DFT results

In1 Pd5 Se2 (space group No. 139) by r2SCAN+rVV10 -> shear modulus 30 GPa, Young's modulus 78 GPa
ordered Mg0.5Hg0.5Te (space group No. 122) by r2SCAN+rVV10 -> shear modulus 13 GPa, Young's modulus 35 GPa
Ag2 Li5 Sr3 (space group No. 127) by DFT (r2SCAN) -> shear modulus 10 GPa, Young's modulus 25 GPa
monoclinic scandium oxide fluoride by DFT (r2SCAN) -> shear modulus 69 GPa, Young's modulus 181 GPa
Al1 Co1 Fe1 Ti1 (space group No. 216) by DFT (r2SCAN) -> shear modulus 149 GPa, Young's modulus 361 GPa
As2 Ni2 O8 Sr1 (space group No. 110) by r2SCAN+U -> shear modulus 54 GPa, Young's modulus 139 GPa
Ag6 Ge1 O8 S1 (space group No. 141) by DFT (r2SCAN) -> shear modulus 21 GPa, Young's modulus 59 GPa
As2 Cu1 O6 (space group No. 12) by DFT (r2SCAN) -> shear modulus 57 GPa, Young's modulus 152 GPa
Cu2 Ni1 Sc1 (space group No. 166) by DFT (r2SCAN) -> shear modulus 52 GPa, Young's modulus 138 GPa
MgSn2As2 (space group Cmc21) by r2SCAN+rVV10 -> shear modulus 20 GPa, Young's modulus 51 GPa
Ca1 Ga1 Ir2 Si1 (space group No. 129) by DFT (r2SCAN) -> shear modulus 58 GPa, Young's modulus 155 GPa
Bi8 Se9 (space group No. 166) by r2SCAN+rVV10 -> shear modulus 20 GPa, Young's modulus 50 GPa